First-principles data

crystal & symmetry & system & functional & remark & site spin magnetisation (Voronoi-cell integration) [electrons] \\
\hline
4H-SiC & - & pair made of B substituting for C and Sc substituting for Si, 4H polytype, charge -1, spin 1/2, on the hexagonal site of C and the quasi-cubic site of Si, about Cs symmetry, nucleus: Sc with 3 C at 2.11 to 2.15 Å and 1 B at 2.15 Å, part of the defect, 2.15 Å from the atom with the most spin & r²SCAN on HSE06 geometries & - & 0.208 \\
monoclinic HfO$_{2}$ & P2$_{1}$/c & pair made of S substituting for O and a Cu interstitial defect, charge 0, spin 1/2, on the O site with 3 Hf at a mean 2.08 Å, about C1 symmetry, nucleus: Hf with 7 O at 2.08 to 2.28 Å and 1 Cu at 2.65 Å, 2.65 Å from the atom with the most spin & DD-PBE0 on HSE06 geometries & this charge is never the stable one & 0.166 \\